Computed values

Q: What does r²SCAN+rVV10 give for Ba3La2Sb2Se3 [R3m, #160]?
A: The formation energy from the elements is -2.0 eV/atom.

Q: What does DFT (r2SCAN) give for BeBC [P-3m1, #164]?
A: The net spin moment is 0.0 μ_B/atom.

Q: What does DFT (r2SCAN) give for Ba3CaSe4 [P3m1, #156]?
A: The formation energy from the elements is -2.3 eV/atom.

Task: estimate the DFT (PBE) result for K3BiO4 [P2/c, #13].
Answer: formation energy from the elements -1.3 eV/atom

Task: estimate the DFT (r2SCAN) result for Gd2Ni17 [R-3m].
Answer: highest magnetic moment on any atom 7.12 Bohr magnetons, magnetic polarization J 0.26 T, Fermi-level spin polarization magnitude 72 % and ferromagnetic stabilization energy relative to the lowest competing magnetic order -7 meV per magnetic atom
As measured, Gd2Ni17 (P63/mmc) has a saturation moment per atom of 0.463 μB.

Q: What does DFT (r2SCAN) give for LuMgPb [I4/mmm, #139]?
A: The shear modulus μ is 37.7 GPa and the elastic modulus (E) is 94 GPa.

Task: estimate the DFT (r2SCAN) result for ThSiTe [I4/mmm, #139].
Answer: compression modulus 76 GPa

Task: estimate the r²SCAN+rVV10 result for Rb3CrI5Cl [Pm, #6].
Answer: highest magnetic moment on any atom 2.84 Bohr magnetons, magnetic polarization J 0.00 T and ferromagnetic stabilization energy relative to the lowest competing magnetic order -17 meV per magnetic atom

Q: What does DFT (r2SCAN) give for KHgScO3 [P-1]?
A: The net spin moment is 0.0 μ_B/atom.

Task: estimate the DFT (r2SCAN) result for Y8Fe2As9 [C2/m].
Answer: net spin moment 0.0 μ_B/atom

Q: What does DFT (r2SCAN) give for Rb2PH2 [Cm, #8]?
A: The net spin moment is 0.0 μ_B/atom.

Q: What does DFT (r2SCAN) give for defect chalcopyrite MgGa2Se4?
A: The average volume per atom is 26 A^3/atom.

Q: What does DFT (r2SCAN) give for YPdSi [Pnma, #62]?
A: The net spin moment is 0.0 μ_B/atom.

Task: estimate the DFT (r2SCAN) result for Ba2SmNbO6 [Fm-3m] (remark: 4f moments left out).
Answer: net spin moment 0.0 μ_B/atom

Q: What does HSE06 with spin-orbit coupling give for Cs2K3AgAs2 [C2221, #20]?
A: The offset of the lowest direct bandgap above the fundamental bandgap (HSE06 hybrid functional with spin–orbit interaction) is 0.10 eV and the SOC-induced band gap narrowing (HSE06) is 0.01 eV.

Task: estimate the DFT (r2SCAN) result for Pm4Bi2O9 [C2/m, #12].
Answer: theoretical density 8.27 g/cm3 and energy above the convex hull of competing phases 11 meV/atom